First-principles data

HgZn4TeSe4 in I-4m2 / r2SCAN+rVV10 / rigidity modulus 24 GPa / E-modulus 63 GPa